DFT results

Q: What does r2SCAN+rVV10 give for Mn3Rh4As (Im-3m)?
A: The net magnetic moment is 1.8 μB/atom.